Calculated properties

With DFT (r2SCAN), we obtain for the point defect Cd_{In} (site 4 of 4) in a sheet of ordered InSe₀.₇₅S₀.₂₅ (Cd doping level: 6.25%) (remark: doubtful) a CBM depth below vacuum of 5.80 eV.

Calculations on the (11-20) surface of LiAlS2 (space group R3m) (7.5 Å film) with SevenNet-0 (machine-learned potential) yield a surface formation energy of 0.32 J m-2.

Calculations on the (1 1 0) face of Ti₂AlKO₆ (space group Amm2) (film thickness 6.4 Å) with DFT (r2SCAN) yield a CBM depth below vacuum of 3.26 eV.

Calculations on the (100) surface of PtBi2 (space group I4/mmm) (5.1 Å film) with DFT-PBE yield a DOS near EF (about ±0.2 eV) of 0.554 states/eV per atom.

Calculations on a 2D form of Ge₃Si₃P₄As₂ (space group Cm) (number of layers: 1) with PBE+D3(BJ) yield a computed bandgap of 1.59 eV.

Calculations on Ga substituting for In in Li2PdIn (space group F-43m) (1 in 8) with DFT-PBEsol yield a unit-cell edge length a of 6.269 Å, a ⟨dNN⟩ (dopant site, 8-fold coordination) of 2.605 Å and a change in cell volume per atom of -1.710 %.

Calculations on the (0 1 0) face of Bi₂Li (space group Cmcm) (film thickness 15.3 Å) with rVV10 (remark: doubtful: it includes the strain energy of another functional's geometry) yield a surface formation energy of 0.60 J m-2.

With WC, we obtain for the (1 0 1) face of CuAl2-type In₂Ag (film thickness 4.5 Å) (remark: doubtful: it includes the strain energy of another functional's geometry) a surface formation energy of 0.76 J m-2.

With DFT-PBEsol, we obtain for the neutral point defect V_{Be} in wurtzite beryllium telluride (48-site supercell) an average outward displacement of the defect's nearest neighbors of -0.076 Å and a maximum host-atom displacement Δr_max of 0.101 Å.

Calculations on the neutral point defect V_{Ta} in MoTaS₄ (space group P6̄m2) (relative to the pure elements, supercell of 24 atoms) with DFT (LDA) (remark: doubtful: it includes the strain energy of another functional's geometry) yield a defect formation enthalpy ΔHf of 5.66 eV.

Calculations on the point defect Pb_{Mo} (next to 4 Mo and 4 W) in Mo₂W (space group C2/m) (substitution level 1/24) with DFT-PBEsol yield an energy of substitution of 2.76 eV.

Calculations on the neutral point defect V_{As} (site 1 of 7) in Ga₄In₃As₇ (space group Cm) (42-site supercell) with DFT-PBE yield an average outward displacement of the defect's nearest neighbors of -0.260 Å and a maximum host-atom displacement Δr_max of 0.452 Å.

Calculations on a neutral Ga-on-Te antisite in a sheet of GaTe (36-atom cell) with HSEsol yield a largest on-site spin moment of 0.148 μB.

Calculations on the (100) surface of LiAg3Cl4 (space group C2/m) (6.4 Å film) with DFT-PBE yield a surface formation energy of 0.22 J m-2.

With DFT (r2SCAN), we obtain for ordered Cd₀.₆Hg₀.₄S₀.₈Se₀.₂ (space group R3m) (remark: doubtful: it includes the strain energy of another functional's geometry) a formation energy per atom of -0.57 eV atom⁻¹.

Calculations on the (0001) surface of beta-Si3N4 (space group P63/m) (7.3 Å film) with DFT (LDA) yield a valence band maximum below the vacuum level of 5.95 eV.

With DFT-PBE, we obtain for the (1 1 0) face of LiCs₂Cl₃ (space group Cmcm) (film thickness 8.4 Å) a surface formation energy of 0.15 J m-2.

With DFT-PBEsol, we obtain for the (1 1 1) face of calcium chloride (space group Fm3̄m) (film thickness 15.3 Å) a CBM depth below vacuum of 2.37 eV.

With DFT-PBEsol, we obtain for SnPdAg₂ (space group Pmmn) a DOS near EF (about ±0.2 eV) of 0.356 states/eV per atom.

Calculations on the (100) surface of LiBe2PbGe (space group P4/nmm) (3.9 Å film) with PET-MAD-S 1.6 (machine-learned potential) yield a surface formation energy of 0.49 J m-2.

With hybrid DFT (HSE06), we obtain for a 2D form of Bi₅SbTe₂Se₇ (remark: doubtful: it includes the strain energy of another functional's geometry) a mixing enthalpy ΔH_mix with respect to Bi₅SbTe₉ and Bi₅SbSe₉ in the same 2D structure of 23.64 meV/atom.

With PET-OMat-S (machine-learned potential), we obtain for Ni₂PtPd₃Co₂ (space group Amm2) a transverse sound velocity vt of the polycrystalline aggregate of 2.613 km/s and a Debye temperature from elastic wave velocities of 366.6 K.

Calculations on the neutral point defect Al_{Ga} (next to 4 As) in ordered Ga₀.₄Al₀.₆As₀.₆Sb₀.₄ (space group P1) (relative to the pure elements, supercell of 30 atoms) with SevenNet-l3i5 (machine-learned potential) yield a defect formation enthalpy ΔHf of -0.28 eV.

Calculations on the (0 1 0) face of ordered Hf₀.₈Zr₀.₂N (space group Immm) (film thickness 4.5 Å) with MACE-MPA-0 (machine-learned potential) yield a surface formation energy of 1.34 J m-2.

With vdW-DF-C09, we obtain for a 2D form of ordered Zr₀.₇₅Ti₀.₂₅Se₂ (space group Pmm2) (number of layers: 1) (remark: doubtful) a CBM depth below vacuum of 5.45 eV.

Calculations on NbGeSb (space group P4/nmm) with DFT-PBEsol yield a DOS near EF (about ±0.2 eV) of 0.265 states/eV per atom.

Calculations on MgCdTe2 (space group R3m) with DFT-PBE yield a formation energy per atom of -0.67 eV atom⁻¹.

With DFT-PBE, we obtain for Al3GaSb4 (space group P-43m) a theoretical density of 4.384 g/cm3, an avg. NN distance rNN of 2.697 Å, a unit-cell edge length a of 6.228 Å, an average nearest-neighbor distance around Ga (CN = 4) of 2.697 Å and an average nearest-neighbor distance around Al (CN = 4) of 2.697 Å.

With DFT-PBEsol, we obtain for a sheet of SnGeBi3SbSe8 (remark: doubtful) a WF of 5.56 eV.

Calculations on Sn5SiGe6 (space group P31m) with DFT-PBE yield a computed largest energy gap near the Fermi level of 0.228 eV and a computed energy separation between the highest filled and lowest empty states of 0.228 eV.

Calculations on PdPt₂IrSi₄ (space group Pm) with SCAN yield a DOS near EF (about ±0.4 eV) of 0.227 states/eV per atom.

With DFT-PBE, we obtain for the (110) surface of Fe2CoNi (space group Pmmm) (6.2 Å film) a surface formation energy of 2.08 J m-2.